DFT results

Q: What does r2SCAN+rVV10//rev-vdW-DF2 give for the decomposition of surface-bound SiH2Cl2 to surface-bound SiHCl2 and H on Si-terminated IrSi(011) (b < a < c) bearing an F precoverage of 5.1 per nm² (1.57 nm² of surface per periodic cell) (remark: the same calculation in rev-vdW-DF2 missed its lab check on clean surfaces' barriers; any barrier to entering the layer is left out)?
A: The energy of the activated complex relative to the reactant in the gas phase is -0.64 eV.

Task: estimate the RPBE//rev-vdW-DF2 result for the reaction Ir(Me-amd)(CO)2* → Ir(Me-amd)(CO)* + CO* on Ir(111) precovered with 5.6 CO per nm² (1.61 nm² cell, Me-amd: N,N'-dimethylacetamidinate) (remark: the barrier may be too high, as the path starts above the reactants' lowest state; the top lies below the separated reactants or products).
Answer: energy of the activated complex relative to the reactant in the gas phase 0.50 eV and change in transition-state energy from the clean surface, with both energies relative to the gas 1.14 eV

Q: What does optB88-vdW//rev-vdW-DF2 give for the reaction (CH3)3CNH2* → CH3C(CH2)(CH3)NH2* + H* on Rh(111) precovered with 9.9 F per nm² (1.01 nm² cell) (remark: the same calculation in rev-vdW-DF2 missed its lab check on clean surfaces' barriers; any barrier to entering the layer is left out)?
A: The energy of the activated complex relative to the reactant in the gas phase is -1.82 eV.

Task: estimate the rev-vdW-DF2 result for the reaction Ru(C6H6)(tmm)* → Ru(CH2C(CH)CH2)(C6H6)* + H* on Ru(0001) precovered with 10.1 H per nm² (1.59 nm² cell, tmm: trimethylenemethane) (remark: this method missed its lab check on clean surfaces' barriers; the search may have missed a lower arrangement of the layer; any barrier to entering the layer is left out).
Answer: energy of the activated complex relative to the reactant in the gas phase -0.88 eV

Task: estimate the optB88-vdW//rev-vdW-DF2 result for the reaction Mo(CH2CHCH2)Cp(CO)2* → Mo(CH2CCH2)Cp(CO)2* + H* on Mo(321) precovered with 6.6 CO per nm² (1.67 nm² of surface per periodic cell) (remark: the same calculation in rev-vdW-DF2 missed its lab check on clean surfaces' barriers; the barrier may be far too high, as the path may not begin at the reactant's lowest pose; any barrier to entering the layer is left out).
Answer: energy of the activated complex relative to the reactant in the gas phase -2.86 eV